Calculated properties

Zn₃SeTe₂ [P3̄m1]
functional: r2SCAN meta-GGA
DOS within ~0.2 eV of EF: 0.329 states/eV per atom

BaSrTi₂Se₆ [P4/mmm], at 4 GPa
functional: DFT (PBE)
lattice parameter along the a axis: 4.959 Å
c lattice constant: 9.899 Å
volumetric mass density: 5.420 g/cm^3
mean nearest-neighbor separation: 2.677 Å
shortest Ti–neighbor distance in the first coordination shell: 2.463 Å
maximum first-shell Ti–neighbour separation r_max: 2.486 Å